Simulation summary

Sr5V6O18 [Pmmm]
functional: r2SCAN meta-GGA
formation energy: -2.94 eV/atom